Pd4ZnIn3 (P4/mmm) / r²SCAN / states at the Fermi level 0.33 per eV per atom
Ca2AgAu4Si3 (P-4m2) / r²SCAN / states at the Fermi level 0.34 per eV per atom